Task: estimate the DFT (r2SCAN) result for the point defect $\mathrm{Si_{Al}}$ (site 1 of 5) in Al$_{5}$Cu$_{2}$NiCo$_{2}$ [P4mm] (Si doping level: 20%) (remark: doubtful: the run may have ended in a false, metastable or unconverged electronic or spin state).
Answer: D(E) averaged from about 0.4 eV below to about 0.4 eV above E$_{F}$ 0.399 states/eV per atom, total spin magnetic moment of the cell 0.001 μ_B and largest local magnetic moment (spin contribution) 0.001 μ_B

Q: What does DFT-LDA give for CdZnO2 [P4/mmm] (remark: doubtful)?
A: The D(E) averaged from about 0.4 eV below to about 0.4 eV above E$_{F}$ is 0.045 states/eV per atom.